First-principles data

- InSn (space group Pm-3m): vdW-DF3-opt2 electronic DOS in a window of about ±0.2 eV centered on the Fermi energy 0.540 states/eV per atom, average v_F 12.63 10⁵ m/s
- Ba₂ZnO₃ (space group Immm): HSE06 calculated smallest direct gap 2.167 eV